Calculated properties

crystal  symmetry  method  remark  result
SrMnTc2O6  Pc  r2SCAN+U  -  density 6.15 g/cm³; energy above competing phases 56 meV/atom
Ruddlesden–Popper Li₂SrNb₂O₇  I4/mmm  HSE  -  computed band gap 3.0 eV
Li3Sr4Ag  Im-3m  GGA-PBE  -  magnetic moment 0.0 μB per atom
orthorhombic RbCoO₂  Pna2₁  r2SCAN+U  -  largest atomic moment 2.69 μB; magnetisation 0.00 T; lead of parallel spins over the best other order -275 meV per magnetic atom
CsTl2Cl6  F-43m  r²SCAN  -  bulk modulus 17 GPa
Cr3F8  Cmmm  r2SCAN+U  -  density 2.84 g/cm³; energy above competing phases 51 meV/atom
monoclinic LuCu₅S₄  P2₁/m  GGA-PBE  -  formation energy -0.6 eV per atom
Sc3Cu3Sb4  I-43d  G₀W₀@r2SCAN, before the exciton  -  computed band gap by G0W0, before the exciton 0.65 eV
TlRe3Te4Cl2  P-1  HSE  -  computed least direct gap 1.70 eV
rhombohedral ScUO₄  R-3m  GGA-PBEsol  the magnetic order is undecided  largest atomic moment 0.82 μB; magnetisation 0.00 T; size of the spin polarisation at Fermi level 0.0 %; lead of parallel spins over the best other order 0.0 meV per magnetic atom
GdCu6O8Cl  Fm-3m  r²SCAN  the magnetic order is undecided  magnetic moment 0.2 μB per atom
tetragonal mercury monobromide  I4/mmm  HSE  -  computed least direct gap 3.48 eV